First-principles data

We ran r²SCAN on V$_{14}$Mn$_{11}$C$_{10}$ in I4/m, no. 87 and found that its theoretical band gap is 0.00 eV.
When ThTi$_6$N$_2$ in P1, no. 1 is calculated with r²SCAN, the theoretical band gap is 0.00 eV.
When Co7Al6 in I4/mmm is calculated with GGA-PBEsol, the theoretical band gap is 0.00 eV.
When scandium sesquitelluride (Sc$_2$Te$_3$) in Fddd, no. 70 is calculated with HSE, the theoretical band gap is 0.71 eV.
When YAl(BO$_3$)$_2$ in P6$_3$/m, no. 176 is calculated with DD-RSH-CAM with spin-orbit coupling, the theoretical band gap is 9.58 eV.
We ran r²SCAN on Sc$_5$Ge$_2$ in Pmc2$_1$, no. 26 and found that its theoretical band gap is 0.00 eV.
We ran HSE on Cu$_2$MgIn$_2$S$_5$ in Cm, no. 8 and found that its theoretical band gap is 1.26 eV.
We ran r2SCAN+rVV10 on GeIrF$_8$ in C2/c, no. 15 and found that its theoretical band gap is 0.81 eV.